Calculated properties

CrBa2O3F (P4/nmm, no. 129), (100) surface plane, 5.9 Å slab / r²SCAN+rVV10 (remark: doubtful: it includes the strain energy of another functional's geometry) / surface energy 1.14 J/m2
ZnEuSbF (P4/nmm, no. 129), (101) surface plane, 7.7 Å slab / HSE12 / magnetic moment per atom 1.75 μB per atom
PuCaO4 (R-3m, no. 166), neutral calcium-on-plutonium antisite defect, vs. pure elements, 24 atoms/cell / MACE-MPA-0 (machine-learned potential) / formation energy 5.27 eV
NbCaB4 (P6/mmm, no. 191), (11-20) surface plane, 9.3 Å slab / LDA / computed E_g 0.00 eV